First-principles data

Crystal  System  Functional  Remark  +2/+1 trap level above the valence band edge of amorphous InGaZnO4 [eV]
defect complex of an oxygen vacancy and an added sulfur atom near the a-SiO2/a-InGaZnO4 heterointerface  6.4 Å into the a-InGaZnO4 from interface 1  TASK  one site in one model; a metastable level in HSE06; the glass itself may hold the carrier; includes a wider rearrangement of the stack; the same calculation in HSE06 missed its lab check  1.95
N interstitial near the amorphous Al2O3/amorphous InGaZnO4 interface  1.1 Å into the amorphous InGaZnO4 from interface 1, bonded to 1 Ga + 2 O at charge +3, bonded to 1 Al + 1 Ga + 1 O + 1 Zn at charge -1  r2SCAN  one site in one model; a metastable level in HSE06; the glass itself may hold the carrier; a lower electronic state wasn't relaxed; the same calculation in HSE06 missed its lab check  1.00